{"formula": "AuCo on amorphous Al2O3", "xc": "r2SCAN with HSE06 band edges", "remark": "a learned potential made the glass; doubtful", "p-type Schottky barrier [eV]": 3.59}
{"formula": "hexagonal Hf(10-11)/tetragonal Pb2ZrTiO6(100) [perovskite (110)] interface", "xc": "r2SCAN+rVV10 with HSE06 band edges", "remark": "this method failed a lab check: a barrier's change between two metals on one substrate", "p-type Schottky barrier [eV]": 2.94}
{"formula": "CoCu on a-ZrO2", "xc": "r2SCAN with HSE06 band edges", "remark": "a learned potential made the glass; doubtful", "p-type Schottky barrier [eV]": 3.69}
{"formula": "Cu on a-HfO2", "xc": "r2SCAN with HSE06 band edges", "remark": "a learned potential made the glass; doubtful", "p-type Schottky barrier [eV]": 3.82}
{"formula": "TaW on a-ZrO2", "xc": "r2SCAN with HSE06 band edges", "remark": "a learned potential made the glass; doubtful", "p-type Schottky barrier [eV]": 3.94}
{"formula": "Ti3Pt on a-HfO2", "xc": "r2SCAN with HSE06 band edges", "remark": "a learned potential made the glass; doubtful", "p-type Schottky barrier [eV]": 4.23}
{"formula": "Sc3Ti on amorphous HfO2", "xc": "r2SCAN with HSE06 band edges", "remark": "a learned potential made the glass; doubtful", "p-type Schottky barrier [eV]": 4.57}
{"formula": "BiCd on a-SiO2", "xc": "r2SCAN with HSE06 band edges", "remark": "a learned potential made the glass; doubtful", "p-type Schottky barrier [eV]": 5.19}
{"formula": "RhTi on a-HfO2", "xc": "r2SCAN with HSE06 band edges", "remark": "a learned potential made the glass; doubtful", "p-type Schottky barrier [eV]": 4.07}
{"formula": "PtSr on a-ZrO2", "xc": "r2SCAN with HSE06 band edges", "remark": "a learned potential made the glass; doubtful", "p-type Schottky barrier [eV]": 4.33}
{"formula": "hexagonal Mg(10-10)/cubic PbSe(100) interface", "xc": "r2SCAN+rVV10 with HSE06 band edges", "remark": "this method failed a lab check: a barrier's change between two metals on one substrate", "p-type Schottky barrier [eV]": 0.829}
{"formula": "Ti3Bi on a-ZrO2", "xc": "r2SCAN with HSE06 band edges", "remark": "a learned potential made the glass; doubtful", "p-type Schottky barrier [eV]": 4.17}
{"formula": "fcc Cu(110)/rhombohedral Ge4As2Te7(0001) interface", "xc": "r2SCAN+rVV10 with HSE06 band edges", "remark": "this method failed a lab check: a barrier's change between two metals on one substrate", "p-type Schottky barrier [eV]": 0.187}
{"formula": "Sr on a-HfO2", "xc": "r2SCAN with HSE06 band edges", "remark": "a learned potential made the glass; doubtful", "p-type Schottky barrier [eV]": 4.67}
{"formula": "V3Pd on a-ZrO2", "xc": "r2SCAN with HSE06 band edges", "remark": "a learned potential made the glass; doubtful", "p-type Schottky barrier [eV]": 3.86}
{"formula": "IrPb on a-SiO2", "xc": "r2SCAN with HSE06 band edges", "remark": "a learned potential made the glass; doubtful", "p-type Schottky barrier [eV]": 5.25}
{"formula": "Sc3Ir on amorphous HfO2", "xc": "r2SCAN with HSE06 band edges", "remark": "a learned potential made the glass; doubtful", "p-type Schottky barrier [eV]": 4.49}
{"formula": "Nb3Pt on amorphous SiO2", "xc": "r2SCAN with HSE06 band edges", "remark": "a learned potential made the glass; doubtful", "p-type Schottky barrier [eV]": 5.11}
{"formula": "film of a-Hf0.8Al0.2O1.16N0.5 on GaN", "xc": "r2SCAN with hybrid band edges", "remark": "a learned potential made the glass", "hole tunneling barrier [eV]": 0.170}
{"formula": "Pb3Tc on a-Al2O3", "xc": "r2SCAN with HSE06 band edges", "remark": "a learned potential made the glass; doubtful", "p-type Schottky barrier [eV]": 4.26}
{"formula": "film of a-Hf0.8Al0.2O1.9 on GaN", "xc": "r2SCAN with hybrid band edges", "remark": "a learned potential made the glass", "hole tunneling barrier [eV]": 1.02}
{"formula": "RuSc on amorphous HfO2", "xc": "r2SCAN with HSE06 band edges", "remark": "a learned potential made the glass; doubtful", "p-type Schottky barrier [eV]": 4.39}
{"formula": "film of a-Zr0.6Y0.4O1.8 on 4H-SiC", "xc": "r2SCAN with hybrid band edges", "remark": "a learned potential made the glass", "hole tunneling barrier [eV]": 2.19}
{"formula": "BeSn on a-HfO2", "xc": "r2SCAN with HSE06 band edges", "remark": "a learned potential made the glass; doubtful", "p-type Schottky barrier [eV]": 4.20}